PBEsol predicts that the band of the Si-O stretch of OH bonded to Si (2 modes per cell) at the reacting site after the step O-HfBr3* + NH3 → O-HfBr2(NH2)* + HBr (earlier: HfBr4 binds at O-H and loses Br as HBr) on hydroxylated α-cristobalite SiO₂(101) (single silanols, 4.9 OH/nm²) (1.6 nm² cell) (remark: not checked against measurements; another conformer than in r2SCAN+rVV10; the product may have lower forms; rough, from few k-points) has an IIR per cell (in-plane, x + y) of 230 km/mol.
PBEsol predicts that the band of the bend of OH bonded to two Zn (the lower in wavenumber of 2 such; one mode per cell) at the reacting site after the step O-H* + O-ZnEt* → (O)2Zn* + C2H6 (earlier: ZnEt2 binds at O-H and loses Et as C2H6) on a-InGaZnO₄ (6.9 OH/nm²) (1.2 nm² cell) (remark: not checked against measurements; one small patch, and a learned potential made the glass; the product may have lower forms; less sure, as it couples to atoms that were held; rough, from few k-points) has an IIR per cell (in-plane, x + y) of 170 km/mol.
r2SCAN+rVV10 predicts that the band of the scissor of GeH2 bonded to two Si (one mode per cell) at the reacting site before the step H* + H* → H2(g) (with both atoms from the first of two neighbouring top atoms that aren't dimerised (SiH-H and GeH-H); each site atom also has an outer H) on hydrogen-covered 2×1 silicon (001) surface (2.4 nm² cell) (remark: not checked against measurements) has an IR intensity per cell with the field normal to the surface of 7.3 km/mol.
PBEsol predicts that the band of the symmetric N-H stretch of weakly hydrogen-bonded NH2 bonded to Si (one mode per cell) at the reacting site after the step N-H* + HfCl4 → N-HfCl3* + HCl on β-Si₃N₄(101̄0) surface terminated with 4.5 NH₂ and 4.5 NH per nm² (1.3 nm² cell) (remark: not checked against measurements; the product may have lower forms; rough, from few k-points) has an IIR per cell (in-plane, x + y) of 100 km/mol.
PBEsol predicts that the band of the antisymmetric C-H stretch of CH3 bonded to O (2 modes per cell) at the reacting site before the step OMe* → O* + CH3* (earlier: OMe is adsorbed alone) on bare (110)-oriented Mo (1.1 nm² cell) (remark: not checked against measurements) has an IR intensity per cell with the field normal to the surface of 0.0 km/mol.
PBEsol predicts that the band of the O-H stretch of OH bonded to three Zn (3 modes per cell) at the reacting site before the step O-H* + HfCl4 → O-HfCl3* + HCl on hydroxylated wurtzite ZnO(0001), with 5.6 bridging OH per nm² (1.1 nm² cell) (remark: not checked against measurements; the slab has an unscreened polarization field; rough, from few k-points) has an IIR per cell (in-plane, x + y) of 1.4 km/mol.
r2SCAN+rVV10 predicts that the band of the Ni-C stretch of C bonded to Ni and O (one mode per cell) at the reacting site after the step Ni(CO)4 → Ni(CO)3* + CO* on bare Rh(111) (1.0 nm² cell) (remark: not checked against measurements; the product may have lower forms) has an IR intensity per cell with the field normal to the surface of 14 km/mol.
r2SCAN+rVV10 gives the band of the Si-C stretch of CH3 bonded to Si (mixed with the wag of SiH2 bonded to C and Ge; one mode per cell) at the reacting site after the step SiH3CH3(g) → SiH2CH3* + H* (at the two atoms of one dimer (bare Ge and bare Ge)) on bare germanium (001) surface with a 2×1 reconstruction (2.6 nm² cell) (remark: not checked against measurements; the product may have lower forms) an IR intensity per cell with the field normal to the surface of 13 km/mol.
rev-vdW-DF2 predicts that the band of the rock of CH3 bonded to Si (the highest in wavenumber of 3 such; 3 modes per cell) at the reacting site after the step N-H* + SiMe3(NMe2) → N-SiMe3* + HNMe2 on aminated monoclinic HfO2(001), with 3.8 bridging NH2 and 3.8 bridging OH per nm² (1.1 nm² cell) (remark: not checked against measurements; the product may have lower forms) has an IR intensity per cell with the field normal to the surface of 130 km/mol.
rev-vdW-DF2 predicts that the band of the C-H stretch of CH3 bonded to N (one mode per cell) at the reacting site after the step O-H* + Hf(NMe2)4 → O-Hf(NMe2)3* + HNMe2 on Si₀.₅Ge₀.₅(100) with OH on the Si atom and H on the Ge atom of every dimer, alternating sides along the row (1.2 nm² cell) (remark: not checked against measurements; one random arrangement of the alloy; the product may have lower forms) has an IR intensity per cell with the field normal to the surface of 0.4 km/mol.